Calculated properties

tetragonal Pt2ScYSb2 [P-4m2, #115] by rev-vdW-DF2 -> calculated band gap 0.65 eV
triclinic Zn2Cd3MgSe6 [P1, #1] by HSE06 -> calculated band gap 2.07 eV
monoclinic SnZrTiS6 [Cm, #8], +0.8% biaxial strain in the (001) plane by r2SCAN+D3(BJ) -> longest distance from Sn to its first shell of neighbours 2.642 Å, strain normal to the (001) plane -0.504 %
Mn2CrSn [F-43m] by PBEsol (remark: doubtful) -> bulk modulus 159 GPa
monoclinic V2CdZnCu2O8 [C2/m, #12], +3% biaxial strain in the (001) plane by r2SCAN -> lowest optical phonon at the zone centre (negative if imaginary) -38.73 cm⁻¹, mean electronic relative permittivity 5.852, long-wavelength refractive index (mean over directions) 2.419
tetragonal PdSrP [I4_1md, #109], -1% uniaxial strain along [100] by r2SCAN (remark: without LO-TO splitting) -> highest zone-center phonon 306 cm-1
orthorhombic AlNi4Sc [Cmmm, #65] by r2SCAN -> lowest optical phonon at the zone centre (negative if imaginary) 99.20 cm⁻¹
orthorhombic Al2GaYN4 [Pmm2, #25], +3.6% uniaxial strain along [010], other dimensions held by r2SCAN -> mean distance to the nearest neighbour 1.981 Å, shortest distance from Al to its first shell of neighbours 1.921 Å, longest distance from Al to its first shell of neighbours 2.007 Å
monoclinic ZrS2Br2 [C2/m, #12] by LDA -> volume 24.4 Å³/atom
MgZr3N [Pm-3m] by WC -> lowest optical phonon at the zone centre (negative if imaginary) 175.1 cm⁻¹
monoclinic BiCaSbF8 [Cm, #8] by r2SCAN+D3(BJ) -> mean distance from the Ca site to its 6 nearest neighbours 2.283 Å
hexagonal AlAgY [P-62m, #189] by PBEsol -> lowest optical phonon at the zone centre (negative if imaginary) 92.57 cm⁻¹, resistivity from phonons at 300 K (in the basal plane) 48.34 μΩ cm, resistivity from phonons at 300 K (along c) 29.40 μΩ cm, electron-phonon coupling constant λ 0.445, electrons' mean free path at 300 K 4.584 nm
tetragonal AlZn2AuTe4 [I-42m, #121] by PBEsol -> formation energy -0.32 eV/atom
IrAl6Si2 [P-62m] by r2SCAN -> volume 15.9 Å³/atom
EuMg2Ag [Cmcm] by r2SCAN -> volume 25.5 Å³/atom
tetragonal CsF2 [I4/mmm, #139], +1.8% shear strain between [110] and [001] by AM05 -> density of states within about 0.2 eV of the Fermi level 0.590 states/eV per atom, mean Fermi velocity 3.955 10⁵ m/s